Computed values

## clean Si(111)-2×2 with adatoms, band of the Si-Si stretch of SiH3 bonded to Si (mixed with the Si-Si stretch of SiH2 bonded to two Si; motion of the slab's own bonds; one mode per cell) at the reacting site after the step Si2H6(g) → Si2H5* + H* (at an adatom and the nearest rest atom (bare Si and bare Si)), 1.5 nm² cell
PBEsol results
remark: the product may have lower forms
mean length of the bonds involved in the stretch: 2.341 Å